Simulation summary

When anti-Ruddlesden–Popper Ca4As2O in I4/mmm is calculated with PBEsol+D4+SOC, the calculated band gap E<sub>g</sub> is 1.01 eV. We ran DFT-PBE on Sc<sub>3</sub>InAl<sub>2</sub>N<sub>6</sub> in Cm (+1.5% biaxial strain in the (001) plane, other dimensions held) and found that its calculated band gap E<sub>g</sub> is 1.21 eV. When InAl2Sb3 in P3m1 is calculated with rVV10, the calculated band gap E<sub>g</sub> is 0.00 eV. We ran HSE06@PBE on BAlN<sub>2</sub> in P-4m2 and found that its calculated band gap E<sub>g</sub> is 4.44 eV. We ran GW (G₀W₀@PBE) on half-Heusler ZrCoBi and found that its calculated band gap E<sub>g</sub> is 1.19 eV. We ran DFT-HSE06 on Sr3HfTi2O9 in P4/mmm and found that its calculated band gap E<sub>g</sub> is 3.26 eV. We ran PBE0@PBE on SnSi<sub>2</sub>N<sub>4</sub> in Imma and found that its calculated band gap E<sub>g</sub> is 3.72 eV. When La<sub>4</sub>O<sub>3</sub>S<sub>3</sub> in P2/m (at 1.5 GPa) is calculated with PBEsol+D3(BJ), the calculated band gap E<sub>g</sub> is 1.07 eV. We ran PBE0+D4+SOC on S in P3<sub>1</sub>21 and found that its calculated band gap E<sub>g</sub> is 3.73 eV. When S (Fddd) is measured, the band gap is 2.5 eV. When FePtPdNi in Pmm2 (+3.6% biaxial strain in the (001) plane) is calculated with revPBE, the calculated band gap E<sub>g</sub> is 0.00 eV. When IrSbS in Pmn2<sub>1</sub> is calculated with DFT-PBE, the calculated band gap E<sub>g</sub> is 0.58 eV. When GeSiC in Imm2 (+1% biaxial strain in the (001) plane) is calculated with GFN1-xTB (tight binding) (remark: doubtful: so small a gap may close between the k-points), the calculated band gap E<sub>g</sub> is 0.04 eV.